{"compound": "shorted MIM structure of (001)-oriented P4mm PbZr0.5Ti0.5O3 with (101)-oriented, oxygen-terminated RuO2 plates", "system": "11 cation planes thick, ending in (Zr,Ti)O2, ordered alloy, rutile RuO2 strained to fit the film, abrupt single-domain model, at the interface that the polarization points away from", "method": "r2SCAN+rVV10", "remark": "not checked against measurements; the electrode is strained by up to 5.5%; an electrode reconstructed; the film reconstructed here", "distance from the film's outermost cations to the electrode's first plane [Å]": 2.01, "buckling of the electrode's first plane [Å]": 0.45, "Bader charge of the nearer half of the electrode [e/nm²]": 0.78, "mean Bader charge of the film's outermost O [e]": -1.15, "greatest height of the film's O beyond its outermost cations [Å]": 1.11}
{"compound": "a shorted capacitor of wurtzite Al0.67Sc0.33N (0001) between Ru(0001) electrodes", "system": "8 cation planes thick, ordered alloy with zigzag chains of the rarer cation, hcp Ru strained to fit the film, abrupt single-domain model, with 1 N added for each outermost cation at its top interface, polarized toward the top interface, at the interface that the polarization points away from", "method": "r2SCAN+rVV10", "remark": "not checked against measurements", "distance from the film's outermost cations to the electrode's first plane [Å]": 2.56, "buckling of the electrode's first plane [Å]": 0.21, "Bader charge of the nearer half of the electrode [e/nm²]": 2.03, "mean Bader charge of the film's outermost N [e]": -1.92, "greatest height of the film's N beyond its outermost cations [Å]": 0.83}
{"compound": "MFM capacitor at V = 0 (film: Pca21 HfO2 (001), both electrodes: W (110))", "system": "8 cation planes thick, bcc W strained to fit the film, abrupt single-domain model, polarization counted from cubic fluorite, with 1/2 N added for each outermost cation at its top interface, polarized away from the top interface, at the interface that the polarization points away from", "method": "r2SCAN+rVV10", "remark": "not checked against measurements", "distance from the film's outermost cations to the electrode's first plane [Å]": 2.94, "buckling of the electrode's first plane [Å]": 0.16, "Bader charge of the nearer half of the electrode [e/nm²]": 7.59, "mean Bader charge of the film's outermost N [e]": -1.40, "mean Bader charge of the film's outermost O [e]": -1.23, "greatest height of the film's N beyond its outermost cations [Å]": 1.77}
{"compound": "MFM capacitor at V = 0 (film: Pca21 ZrO2 (111), both electrodes: Ru (0001))", "system": "6 cation planes thick, hcp Ru strained to fit the film, abrupt single-domain model, polarization counted from cubic fluorite, with 1/2 O removed and 1/2 F added for each outermost cation at its top interface, polarized toward the top interface, at the interface that the polarization points toward", "method": "r2SCAN+rVV10", "remark": "not checked against measurements", "distance from the film's outermost cations to the electrode's first plane [Å]": 2.70, "buckling of the electrode's first plane [Å]": 0.10, "Bader charge of the nearer half of the electrode [e/nm²]": -2.26, "mean Bader charge of the film's outermost F [e]": -0.82, "mean Bader charge of the film's outermost O [e]": -1.25, "greatest height of the film's F beyond its outermost cations [Å]": 0.24}
{"compound": "a shorted capacitor of tetragonal (P4mm) BaTiO3 (001) between Al(001) electrodes", "system": "17 cation planes thick, ending in BaO, fcc Al strained to fit the film, started as one domain, polarity named as it started, at the interface that the polarization points away from", "method": "r2SCAN+rVV10", "remark": "not checked against measurements; the film split into two opposed domains, so its polarization and field are only means; an electrode reconstructed", "distance from the film's outermost cations to the electrode's first plane [Å]": 2.81, "buckling of the electrode's first plane [Å]": 1.01, "Bader charge of the nearer half of the electrode [e/nm²]": 3.34, "mean Bader charge of the film's outermost O [e]": -1.58, "greatest height of the film's O beyond its outermost cations [Å]": 0.52}
{"compound": "a shorted capacitor of wurtzite Zn0.67Mg0.33O (0001) between Al-ended NiAl(001) electrodes", "system": "8 cation planes thick, ordered alloy with zigzag chains of the rarer cation, CsCl-type NiAl strained to fit the film, single domain, at the interface that the polarization points away from", "method": "r2SCAN+rVV10", "remark": "not checked against measurements; an interface reacted", "distance from the film's outermost cations to the electrode's first plane [Å]": 2.42, "buckling of the electrode's first plane [Å]": 0.05, "Bader charge of the nearer half of the electrode [e/nm²]": 7.07, "mean Bader charge of the film's outermost O [e]": -1.54, "greatest height of the film's O beyond its outermost cations [Å]": 0.66}
{"compound": "RuO2/o-Hf0.5Zr0.5O2/RuO2 stack in short circuit ((001)-oriented Pca2_1 film, O-terminated (100) electrodes)", "system": "8 cation planes thick, ordered alloy, rutile RuO2 strained to fit the film, abrupt single-domain model, polarization counted from cubic fluorite, with 1/2 O added and 1/2 H added for each outermost cation at its top interface, polarized toward the top interface, at the interface that the polarization points away from", "method": "r2SCAN+rVV10", "remark": "not checked against measurements", "distance from the film's outermost cations to the electrode's first plane [Å]": 1.73, "buckling of the electrode's first plane [Å]": 0.31, "Bader charge of the nearer half of the electrode [e/nm²]": -0.44, "mean Bader charge of the film's outermost O [e]": -1.00, "greatest height of the film's O beyond its outermost cations [Å]": 1.58}